When VAu3 (Pm-3m) is calculated with vdW-DF-C09, the largest single-site spin moment (m_max) is 2.776 μB.
We ran r²SCAN on Os9O10 (P-1) and found that its E_f is -0.26 eV per atom.
When CeCuCd (P-62m) is calculated with r²SCAN (remark: doubtful: it includes the strain energy of another functional's geometry), the E_f is -0.16 eV per atom.
We ran r²SCAN on ordered ZrIrAl1.5Ga0.5 (Cm) (+3% biaxial strain in the (010) plane, other dimensions held) and found that its mean nearest-neighbour distance is 2.619 Å, its minimum first-shell distance around Ga is 2.589 Å and its maximum distance from Ga to its first-shell neighbors is 3.248 Å.
When ZnSiN2 (P-6m2) is calculated with r2SCAN+D3(BJ), the cell parameter a is 3.121 Å, the lattice parameter c is 5.402 Å, the mass density is 4.426 g/cm³ and the mean nearest-neighbour distance is 1.802 Å.
When WCo5 (P-62m) is calculated with PBEsol, the E_f is -0.01 eV per atom.
We ran PBEsol on Mg4IrAuIn2 (P-6m2) and found that its V/N is 19.8 Å3/atom.
When CaLaAlSn (Amm2) is calculated with PET-MAD-S 1.6 (machine-learned potential), the bulk modulus K is 49 GPa.
When Cs3AlF6 (Fm-3m) is calculated with PBE0, the calculated band gap is 9.19 eV.
We ran PET-OMat-S (machine-learned potential) on CaFeCoC2 (I-4m2) and found that its frequency of the lowest Γ-point optical mode (negative values denote imaginary frequencies) is 116.4 1/cm.
When La4In2O (I4/mmm) is calculated with r²SCAN, the E_f is -1.25 eV per atom.
We ran PBEsol on B6NAs5 (Pmm2) and found that its E_f is 0.01 eV per atom.
When ScAuAl (P-62c) (+0.8% biaxial strain in the (10-10) plane) is calculated with HSE06 (remark: doubtful: the k-mesh, or the interpolation on it, may be too coarse), the E_strained − E_unstrained is 1.297 meV atom⁻¹.
We ran SCAN on anticotunnite Mg2Ge and found that its DOS near E_F (about ±0.4 eV) is 0.176 states/eV per atom.
We ran HSE06 on Y3NiZn2Al3 (P-62m) (-2% uniaxial strain along [0001]) and found that its DOS near E_F (about ±0.2 eV) is 0.423 states/eV per atom.
We ran r²SCAN on VTaGe (I4/mmm) and found that its V/N is 16.2 Å3/atom.